DFT results

According to DFT (r2SCAN), Si₇C (Amm2, orthorhombic) (under biaxial strain of -3.6% in the (001) plane, other dimensions fixed) has a mean nearest-neighbour (NN) spacing of 2.096 angstrom, a shortest center-to-vertex distance in the Si coordination polyhedron of 1.950 angstrom and a maximum first-shell bond length around silicon of 2.332 angstrom. According to rSCAN, TiHfCN (R3m) (+0.5% uniaxial strain along [11-20]) has an electronic density of states near the Fermi level (within about 0.2 eV) of 0.298 states/eV per atom and a mean magnitude of the group velocity on the Fermi surface of 6.662 10⁵ m/s. At the SCAN level, CoNiGeSi (Pmm2, orthorhombic) shows a theoretical VBM–CBM gap of 0.0 eV. According to DFT (PBEsol), CrFeB₈ (P2/m, monoclinic) ((001)-plane biaxial strain: +2.4%) has an energy relative to the unstrained structure of 14.76 meV atom⁻¹ and an average of the two in-plane principal stresses (tension taken as positive) of 13.63 GPa. At the DFT (r2SCAN) level, WGeSi (I4mm) (at 12 GPa) shows a softest optical mode frequency at q = 0 (negative if unstable) of 206.0 cm^-1. According to SevenNet-0 (machine-learned potential), Ni₃Cu (I4/mmm, tetragonal) has an energy difference ΔE with respect to the R-3m phase of -6.65 meV atom⁻¹. According to DFT (PBE), HfNbZr₂S₈ (C222, orthorhombic) has a D_calc of 4.321 g/cm^3, a mean nearest-neighbour (NN) spacing of 2.496 angstrom, a lattice parameter a of 7.128 angstrom, a b-axis length of 10.75 angstrom, a c lattice constant of 7.124 angstrom and a Nb-site bond length averaged over the 6 nearest neighbours of 2.483 angstrom. At the DFT (r2SCAN) level, ZrTaC₂ (R-3m, rhombohedral) (+2% uniaxial strain parallel to [0001]) shows an electronic density of states near the Fermi level (within about 0.2 eV) of 0.271 states/eV per atom and a mean magnitude of the group velocity on the Fermi surface of 7.718 10⁵ m/s. At the DFT (r2SCAN) level, Fe3CoNi8 (P2/m) (+2.25% uniaxial strain along [001]) shows a theoretical VBM–CBM gap of 0.0 eV. At the RPBE level, AuCuSn₂ (P-3m1, trigonal) (-3.6% uniaxial strain parallel to [0001]) shows a theoretical VBM–CBM gap of 0.0 eV. According to DFT (PBE), Sr6PbSnO2 (P4/mmm) (+2% uniaxial strain along [100], other dimensions held) has a theoretical VBM–CBM gap of 0.0 eV. According to DFT (LDA), Heusler Co₂FeIn (Fm-3m, cubic) has a magnetization M of 1.3 μB per atom. At the PET-OMat-S (machine-learned potential) level, CrCoAs (P4/nmm, tetragonal) shows a VRH shear modulus G of 63.25 GPa, a modulus of elasticity (Hill average) of 144.2 GPa, an elastic constant C11 of 120.4 GPa, an elastic constant C12 of 10.41 GPa, an elastic constant C13 of 32.80 GPa and an elastic constant C33 of 256.8 GPa. At the WC level, fluorite HfH₂ (Fm-3m, cubic) shows an electronic density of states near the Fermi level (within about 0.2 eV) of 0.415 states/eV per atom and a mean magnitude of the group velocity on the Fermi surface of 2.805 10⁵ m/s. According to DFT (PBEsol), InGa₂P₂As (P3m1, trigonal) has a V/N of 23 Å³/atom. According to PET-OMAD-S (machine-learned potential), Tl₂WCl₆ (Fm-3m, cubic) has a VRH shear modulus G of 7.82 GPa, a modulus of elasticity (Hill average) of 20.73 GPa, an elastic constant C11 of 26.87 GPa, an elastic constant C12 of 16.33 GPa, an elastic constant C44 of 10.18 GPa and a VRH Poisson's ratio of 0.326. At the DFT (PBEsol) level, FeNi (Pm-3m, cubic) shows a lattice parameter a of 2.807 angstrom, a D_calc of 8.604 g/cm^3, a mean nearest-neighbour (NN) spacing of 2.431 angstrom and a minimum pair distance r_min around Ni sites of 2.431 angstrom. In the lab, FeNi (tetrataenite, P4/mmm) shows a density of 8.275 g/cm³ (calculated from cell). At the DFT (PBE) level, Sr₂TiNbO₆ (P4/mmm, tetragonal) (at 2 GPa) shows a V/N of 13 Å³/atom. According to DFT (PBE), TiMoCoAu (P4mm, tetragonal) ((001)-plane biaxial strain: +1.6%) has an electronic density of states near the Fermi level (within about 0.2 eV) of 1.067 states/eV per atom, a mean magnitude of the group velocity on the Fermi surface of 2.498 10⁵ m/s, an energy relative to the unstrained structure of 5.800 meV atom⁻¹ and an average of the two in-plane principal stresses (tension taken as positive) of 3.940 GPa. At the DFT (PBE) level, Mn₁₀PdAg₃ (P6₃/mmc, hexagonal) shows a largest local spin magnetic moment μ_spin of 3.790 μB. According to DFT (PBEsol), In₂Ga₃Al₃N₈ (Pm, monoclinic) ((100)-plane biaxial strain: -0.5%) has a theoretical VBM–CBM gap of 1.4 eV. At the PET-OMAD-S+D3(BJ) (machine-learned potential) level, ordered In₀.₅Ga₀.₅S (P6₃mc, hexagonal) shows a bulk modulus K of 41 GPa. According to DFT (r2SCAN), Pb3GeSn2 (Imm2) has an electronic density of states near the Fermi level (within about 0.2 eV) of 0.204 states/eV per atom. According to DFT (PBEsol), Zn₄SeSTe₂ (P2/m, monoclinic) has a bulk modulus K of 75 GPa.